LaNiZn(11-21) in P-62m, no. 189 was studied in learned potential, on a structure that it relaxed and DFT didn't, where its MLIP adsorption energy E_ads of N at the MLIP-relaxed geometry equals -1.10 eV.